Simulation summary

crystal; space group; system; functional; result
barium manganese scandium oxide Ba3Mn2ScO9; P63/mmc, #194; at 300 K; r2SCAN+U; "median mean free path (MFP) of heat-conducting phonons 46 nm; κ-weighted median phonon speed 3.1 km/s; median heat-carrier lifetime 13 ps"
titanium tantalum carbide TiTaC2; P4/mmm, #123; -; r2SCAN meta-GGA; "plasma frequency along the a axis 6.4 eV; c-axis plasma frequency 6.4 eV"